Calculated properties

Compound & Symmetry & Case & Method & Remark & Result \\
\hline
ZrCoPdIn & F-43m & - & r2SCAN & - & stiffness coefficient c11 192 GPa; stiffness coefficient c12 120 GPa; stiffness coefficient c44 88.6 GPa \\
rhombohedral Mn3C2 & R-3c & - & r2SCAN & - & bulk modulus B_0 241 GPa \\
monoclinic KCuF4 & P21/c & - & r2SCAN & - & hole effective mass along the b axis 0.96 m₀; m*_h,∥c 5.4 m₀; effective mass of holes normal to the (100) plane 48 m₀ \\
triclinic NbI2Br2Cl & P-1 & - & r2SCAN+rVV10 & - & modulus of the chlorine nuclear quadrupole coupling e²Qq/h 13.4 MHz; highest NQR transition frequency for Cl 6.68 MHz \\
ZrTiMoPt & F-43m & - & r2SCAN & - & g(E_F) 0.43 per eV per atom \\
monoclinic Cd2CoO4 & P21/c & - & r2SCAN+U & - & conduction-band effective mass 3.60 m₀ \\
monoclinic Hg2ZnTe3 & Cc & - & r2SCAN+rVV10 & - & avg. Bader vol. (Hg) 29.4 Å3; avg. Bader vol. (Zn) 17.2 Å3; avg. Bader vol. (Te) 39.2 Å3 \\
pyrite-type RuTe2 & - & - & r2SCAN & - & 4d orbital population per Ru atom (occupied states) 7.5; occupied Ru 4d band center relative to the valence band maximum -1.49 eV; 5s orbital population per Te atom (occupied states) 1.8; occupied Te 5s band center relative to the valence band maximum -11.36 eV; 5p orbital population per Te atom (occupied states) 4.0; occupied Te 5p band center relative to the valence band maximum -3.28 eV \\
tetragonal SrYGa2 & P4/mmm & - & r2SCAN & - & imaginary part of the interband dielectric function at 3 eV 10; imaginary part of the interband dielectric function at 5 eV 5.1 \\
monoclinic Ca3YZr2As6 & C2/m & - & r2SCAN & - & unscreened Drude plasma frequency ħω_p 2.62 eV; minimum unscreened ħω_p over polarizations 2.12 eV; lowest plasmon frequency 16.28 eV; solar absorptance at zero transmittance 61 %; fraction of daylight transmitted by a 10-nm-thick film 41 %; width of the hyperbolic frequency range 0.00 eV \\
cubic Al12Si & Im-3 & - & r2SCAN & - & g(E_F) 0.41 per eV per atom \\
rhombohedral FeGaF6 & R-3 & - & r2SCAN+U & - & 3d orbital population per Fe atom (occupied states) 5.5; occupied Fe 3d band center relative to the valence band maximum -4.98 eV; 4s orbital population per Ga atom (occupied states) 0.4; occupied Ga 4s band center relative to the valence band maximum -5.79 eV; 4p orbital population per Ga atom (occupied states) 0.5; occupied Ga 4p band center relative to the valence band maximum -3.47 eV \\
Ti2IrPd & P4/mmm & - & r2SCAN & - & ρλ figure of merit along the worst transport axis 10.5 ×10⁻¹⁶ Ω m² \\
D023-VAl3 & I4/mmm & - & r2SCAN & - & 3d orbital population per V atom (occupied states) 4.2; vanadium 3d band centre (filled states only, Fermi level at zero) -1.83 eV; 3p orbital population per Al atom (occupied states) 2.2; aluminum 3p band centre (filled states only, Fermi level at zero) -4.40 eV \\
tetragonal MoNi8 & I4/mmm & - & r2SCAN & metallic, and in good metals electrons carry most of the heat & bulk-to-shear modulus ratio 2.40; speed of longitudinal sound waves 6.18 km/s; S-wave velocity V_S 3.20 km/s; mean sound speed 3.58 km/s; Debye temperature T_D 481 K; κ_min 1.4 W/m·K \\
La(CN2)Cl & P21/m & - & r2SCAN & - & modulus of rigidity (G) 38.5 GPa; modulus of elasticity 100 GPa; Poisson ratio 0.30; volumetric mass density 4.43 g cm⁻³; bulk modulus of elasticity 79.4 GPa; Ranganathan–Ostoja-Starzewski anisotropy index 0.78 \\
tetragonal Ba2Ag3AlSn4 & P-4m2 & - & r2SCAN & - & modulus of the aluminum nuclear quadrupole coupling e²Qq/h 4.59 MHz; highest NQR transition frequency for Al 1.38 MHz \\
orthorhombic Cs3ReO5 & Cmcm & - & r2SCAN & - & nearest-neighbour bond length d(Re–O) 1.79 angstrom; nearest-neighbour bond length d(Cs–O) 2.99 angstrom \\
monoclinic C4H12N2O8SeU & C2/m & - & r2SCAN shifted to the HSE06 gap + SOC & - & refractive index extrapolated to infinite wavelength 1.65; electronic part of the relative permittivity (ε_el) 2.74; index of refraction at 589 nm 1.68; static electronic birefringence 0.057; birefringence Δn at 589 nm 0.069; Abbe's number 37 \\
Cs2NaFeH6 & P-3m1 & - & r2SCAN & - & 5p orbital population per Cs atom (occupied states) 6.0; occupied Cs 5p band center relative to the valence band maximum -9.41 eV; 3d orbital population per Fe atom (occupied states) 6.8; occupied Fe 3d band center relative to the valence band maximum -1.55 eV; 1s orbital population per H atom (occupied states) 1.4; occupied H 1s band center relative to the valence band maximum -3.11 eV \\
triclinic BaCaLaSbO6 & P-1 & recoil-free γ-ray resonance absorption by antimony-121 & r2SCAN & - & average isomer shift relative to InSb 7.99 mm/s \\
trigonal BaInSn & P3m1 & - & r2SCAN & - & average Bader charge of Ba 1.25 e; average Bader charge of In -0.42 e; average Bader charge of Sn -0.82 e \\
orthorhombic Mn5Rh & Cmmm & - & r2SCAN & - & average volume per atom 14.2 A^3/atom \\
Sr5Al5Bi & P-6m2 & - & r2SCAN & - & distance between nearest aluminum atoms 2.72 angstrom; nearest-neighbour bond length d(Sr–Al) 3.35 angstrom; nearest-neighbour bond length d(Sr–Bi) 3.38 angstrom \\
Y5Mg4Zn & P4/mmm & - & r2SCAN & - & L* value 78; color coordinate a* 0.00; b* 1; CIELAB chroma 1 \\
La2Zn4GeSi3 & P-4m2 & - & r2SCAN & - & plasma frequency 4.59 eV; Fermi-surface rms average of v_F 7.74 ×10⁵ m/s; λ × ρ_0 20.0 ×10⁻¹⁶ Ω m²; smallest principal plasma frequency 1.82 eV; plasma frequency along the direction where it is highest 5.47 eV; ρλ along the most favorable axis 14.4 ×10⁻¹⁶ Ω m² \\
tetragonal La2Cu3InAl4 & P-4m2 & - & r2SCAN & - & mean imaginary part of the interband dielectric function from 800 to 2500 nm 27 \\
tetragonal TiPd2Ag & P4/mmm & - & r2SCAN & - & average volume per atom 15.7 A^3/atom \\
tetragonal ScNb2Pt9 & P4/mmm & - & r2SCAN & - & reflectance at a wavelength of 450 nm 61 %; reflectance at a wavelength of 550 nm 59 %; reflectance at a wavelength of 633 nm 58 %; reflectance at a wavelength of 650 nm 57 % \\
tetragonal C12H20S6 & I41/a & - & r2SCAN+rVV10 & - & avg. Bader vol. (C) 8.6 Å3; avg. Bader vol. (H) 7.0 Å3; avg. Bader vol. (S) 23.9 Å3 \\
monoclinic Eu4AmO(BO3)3 & Cm & - & r2SCAN & - & magnitude of the Eu spin magnetic moment with spin-orbit coupling 6.57 Bohr magnetons; magnitude of the Am spin magnetic moment with spin-orbit coupling 5.63 Bohr magnetons; total spin mag. moment incl. SO coupling 33.75 μB per formula unit \\
rhombohedral V2RhC & R3m & - & r2SCAN & - & average volume per atom 11.4 A^3/atom \\